First-principles data

We ran G0W0@ωB97X-D3(BJ)//ωB97X-D3(BJ) on gaseous HCl (name: hydrogen chloride) (remark: not checked against measurements) and found that its binding energy of occupied level 3, counted from the highest, with levels of like energy grouped is 26.2 eV.